Calculated properties

Q: What does r²SCAN give for Tl2AlGe3SiBO12 [I-4, No. 82]?
A: The compression modulus is 55 GPa.

Q: What does HSE give for K4ZnSeS2 [P-1, No. 2]?
A: The mean atomic volume is 32 Å³ per atom.

Q: What does HSE give for Be2GeSiN4 [P2_1, No. 4]?
A: The calculated minimum vertical gap between the valence and conduction bands is 6.09 eV and the calculated Eg^SOC is 6.09 eV.

Task: estimate the r²SCAN+U result for Tl2Mo4O13 [R3].
Answer: mean atomic volume 15 Å³ per atom

Q: What does r²SCAN give for the (211) face of HfZrAu4 [P4/mmm, No. 123]?
A: The workfunction is 4.5 eV.

Q: What does r²SCAN give for TaW2 [P4/mmm]?
A: The ρ is 18.43 g cm⁻³, the E_hull (compound itself excluded from the hull) is 18 meV per atom, the crystal binding energy relative to isolated atoms is 8.07 eV atom⁻¹ and the total DOS at the Fermi energy is 0.41 per eV per atom.

Q: What does r²SCAN+rVV10 give for TiNiSb [P6_3mc, No. 186]?
A: The modulus of rigidity (G) is 67 GPa and the tensile modulus is 174 GPa.

Task: estimate the r²SCAN result for the (210) surface of FePtP6 [Pn-3] (no spin).
Answer: surface energy per unit area 1.7 J/m2

Q: What does r²SCAN give for PtGaSi [Cmce, No. 64]?
A: The enthalpy of formation is -0.5 eV atom⁻¹.

Q: What does HSE give for BaMg3Al2Si2O10F2 [C2, No. 5]?
A: The enthalpy of formation is -3.2 eV atom⁻¹.

Task: estimate the a learned potential, on a structure that the potential relaxed and DFT didn't result for CuAg3Al2 [P-62m].
Answer: volume of the MLFF-optimized structure without DFT optimization 15.40 Å³ per atom, energy of formation ΔEf from a machine-learned interatomic potential at the geometry optimized with that potential rather than DFT -0.047 eV atom⁻¹ and energy relative to competing phases from a machine-learning potential, on a geometry optimized with the potential but not with DFT 61 meV per atom

Task: estimate the HSE result for Ga4Al2P4S3 [Cmc2_1, No. 36].
Answer: magnetic moment per atom 0.0 Bohr magnetons per atom

Q: What does r²SCAN, for the best-conducting or the mean polarisation give for Ge4Mo3N9 [R3m, No. 160]?
A: The threshold energy for interband transitions to give ε″ = 1 (most conductive or averaged polarisation) is 0.32 eV.

Q: What does r²SCAN give for La2YGa2Al3O12 [I4_1/acd, No. 142]?
A: The enthalpy of formation is -3.2 eV atom⁻¹.

Q: What does HSE give for Tm2SnS5 [Imm2, No. 44]?
A: The mean atomic volume is 26 Å³ per atom.

Q: What does r²SCAN+rVV10 give for InGeF6 [R-3, No. 148]?
A: The majority-minus-minority spin polarisation of the current is 0.00 %, the Fermi velocity (RMS average) is 1.78 10⁵ m/s, the minimum directional plasma frequency is 0.80 eV, the resistivity scaling figure of merit ρ0 × λ is 154.6 10⁻¹⁶ Ω m², the ρ × λ (best axis) is 138.0 10⁻¹⁶ Ω m² and the ρλ along the worst axis is 164.5 10⁻¹⁶ Ω m².

Task: estimate the r²SCAN result for InGeSiP [Cc, No. 9].
Answer: ion-clamped dielectric constant 13.39

Q: What does r²SCAN give for PbPt3O6 [Cmmm]?
A: The ρ is 11.80 g cm⁻³, the E_hull (compound itself excluded from the hull) is 64 meV per atom and the crystal binding energy relative to isolated atoms is 4.41 eV atom⁻¹.

Task: estimate the derived from AMSET without the carriers' screening of phonons (r²SCAN's bands fitted to HSE06's, with spin-orbit coupling), and from the phonons' Boltzmann equation (r²SCAN+rVV10) result for WMoTe4 [Pmma] (temperature: 300).
Answer: peak p-type ZT at 600 K with the lattice thermal conductivity scaled from 300 K 0.22

Q: What does Boltzmann equation in PET-MAD, on a structure that the potential relaxed and DFT didn't give for MgPtOsS4 [Imma, No. 74] (temperature: 300)?
A: The isotropic average of the lattice thermal conductivity κl at 300 K from MLP-based BTE calculations is 11.50 W m⁻¹ K⁻¹, the largest principal value of the lattice thermal conductivity tensor at 300 K (machine learning interatomic potential, phonon BTE) is 11.82 W m⁻¹ K⁻¹, the min. principal κL (300 K, BTE, MLIP) is 11.26 W m⁻¹ K⁻¹, the ratio of largest to smallest principal lattice thermal conductivity at 300 K from the phonon Boltzmann equation with a machine-learnt potential is 1.05, the directionally averaged lattice thermal conductivity κL of the isotopically pure crystal at 300 K from the phonon BTE with an ML potential is 11.60 W m⁻¹ K⁻¹ and the MLIP-BTE average phonon linewidth normalized by frequency at 300 K is 0.79 %.

Q: What does r²SCAN give for Si2BAsO8 [P-4, No. 81] (remark: without LO-TO splitting)?
A: The highest Γ-point phonon frequency is 1123 cm-1.

Q: What does Boltzmann equation in PET-MAD, on a structure that the potential relaxed and DFT didn't give for PbCu2SnS4 [P3_1, No. 144] (temperature: 300)?
A: The MLIP-BTE average phonon linewidth normalized by frequency at 300 K is 10.42 %.

Task: estimate the r²SCAN result for PbNd3Sn3TaO14 [C2/c, No. 15].
Answer: mean atomic volume 14 Å³ per atom

Q: What does r²SCAN give for the (110) face of Co3PtAl4 [P4/mmm, No. 123]?
A: The surface energy per unit area is 2.0 J/m2.